First-principles data

| Compound | Symmetry | Case | Functional | Remark | Result |
|---|---|---|---|---|---|
| SrZrGe$_2$O$_7$ | No. 5 | Ga at the Ge position, 1 in 6 | r²SCAN+D3(BJ) | - | total magnetic moment per cell 1 μB; maximum spin magnetic moment on a single atom 0.698 μB |
| cotunnite hafnium oxide | - | Cd at the Hf position, 1 in 8 | DFT (PBEsol) | - | total magnetic moment per cell 2 μB; maximum spin magnetic moment on a single atom 0.338 μB |
| Mg$_2$CuGaS$_4$ | No. 121 | Pt at the Cu position, 1 in 5 | DFT (r2SCAN) | - | total magnetic moment per cell 1 μB; maximum spin magnetic moment on a single atom 0.500 μB |
| Sr2FeAlO6 | P4/mmm | Ge substituting for Al, 1 in 4 | HSE12s | doubtful | total magnetic moment per cell 14.99 μB |
| AsOF | No. 9 | Si at the As position, 1 in 12 | HLE17 | - | total magnetic moment per cell 1.001 μB |
| Ge5Si5C2 | P3m1 | neutral Si vacancy (next to 3 C and 1 Ge), 36-atom cell | WC | doubtful: the moment doesn't fit the electron count, so bands are partly filled on this k-mesh | total magnetic moment per cell 1.25 μB; maximum spin magnetic moment on a single atom 0.199 μB |
| Li$_3$RuO$_4$ | No. 13 | F at the O position (next to 5 Li and 1 Ru), 1 in 16 | r²SCAN+D3(BJ) | - | total magnetic moment per cell 1 μB; maximum spin magnetic moment on a single atom 1.647 μB |
| NaSr$_2$RuO$_6$ | No. 14 | neutral Na-on-Ru antisite, 40-atom cell | DFT (PBEsol) | - | total magnetic moment per cell 3 μB; maximum spin magnetic moment on a single atom 0.577 μB |
| hexagonal WO3 | P6/mmm | Mn substituting for W, 11.1% Mn | DFT (r2SCAN) | - | total magnetic moment per cell 5 μB; maximum spin magnetic moment on a single atom 2.432 μB |
| alpha-rhombohedral boron | - | substitutional Fe (6-fold site), 1 in 48 | DFT (PBEsol) | doubtful: the moment doesn't fit the electron count, so bands are partly filled on this k-mesh | total magnetic moment per cell 0.790 μB; maximum spin magnetic moment on a single atom 0.441 μB |
| Ba$_6$S$_5$Te | No. 12 | P at the Te position, 1 in 4 | DFT (PBEsol) | - | total magnetic moment per cell 1 μB; maximum spin magnetic moment on a single atom 0.649 μB |
| MgCdZnSe$_3$ | No. 156 | neutral Mg vacancy, 54-atom cell | r²SCAN+D3(BJ)-ATM | doubtful: the moment doesn't fit the electron count, so bands are partly filled on this k-mesh | total magnetic moment per cell 1.621 μB; maximum spin magnetic moment on a single atom 0.336 μB |
| CaGa4O7 | C2/c | Pd substituting for Ga (site 1 of 2), 12.5% Pd | DFT (PBEsol) | - | total magnetic moment per cell 1 μB; maximum spin magnetic moment on a single atom 0.450 μB |
| wurtzite ZnSe | P63mc | Ta substituting for Zn, 4.17% Ta | vdW-DF2 | doubtful: the moment doesn't fit the electron count, so bands are partly filled on this k-mesh | total magnetic moment per cell 2 μB; maximum spin magnetic moment on a single atom 1.159 μB |
| In4AlP4Sb | Cm | neutral In vacancy (site 2 of 4), 30-atom cell | SCAN+rVV10 | doubtful: the moment doesn't fit the electron count, so bands are partly filled on this k-mesh | total magnetic moment per cell 1.444 μB; maximum spin magnetic moment on a single atom 0.266 μB |
| RuLaBa2O6 | P-1, No. 2 | Rb-on-Ba substitution (RbBa), 1 in 6 | r²SCAN+rVV10 | not the ground state | total magnetic moment per cell 8 μB |
| KDP-type H$_6$AsNO$_4$ | - | S at the N position, 1 in 4 | r²SCAN+D3(BJ)-ATM | - | total magnetic moment per cell 1 μB |
| ordered Cd$_{0.25}$Hg$_{0.5}$Zn$_{0.25}$Te | No. 111 | Sb at the Zn position, 1 in 4 | DFT (PBEsol) | doubtful | total magnetic moment per cell 0.247 μB; maximum spin magnetic moment on a single atom 0.059 μB |
| SrMnP | No. 129 | Fe at the Mn position, 1 in 8 | hybrid DFT (HSE06) | doubtful | total magnetic moment per cell 31.33 μB |
| ordered Cd$_{0.875}$Hg$_{0.125}$S$_{0.25}$Se$_{0.75}$ | No. 156 | neutral Hg-on-S antisite (next to 3 Cd and 1 Hg), 32-atom cell | DFT (r2SCAN) | doubtful | total magnetic moment per cell 0.109 μB; maximum spin magnetic moment on a single atom 0.012 μB |
| BaCu$_2$O$_2$ | No. 141 | Zr at the Cu position, 1 in 12 | DFT (r2SCAN) | - | total magnetic moment per cell 1 μB; maximum spin magnetic moment on a single atom 0.189 μB |
| YCuS2 | P212121 | N substituting for S (site 1 of 2), 1 in 16 | DFT (PBEsol) | doubtful | total magnetic moment per cell 0.434 μB; maximum spin magnetic moment on a single atom 0.058 μB |
| Ba$_3$Mg$_2$Cu$_2$Sb$_4$ | No. 164 | neutral Cu vacancy, 44-atom cell | DFT (PBEsol) | doubtful: the moment doesn't fit the electron count, so bands are partly filled on this k-mesh | total magnetic moment per cell 0.553 μB; maximum spin magnetic moment on a single atom 0.049 μB |
| Sc$_7$NiBr$_{12}$ | No. 148 | neutral Ni-on-Sc antisite (next to 6 Br), 40-atom cell | DFT (r2SCAN) | - | total magnetic moment per cell 1 μB; maximum spin magnetic moment on a single atom 1.299 μB |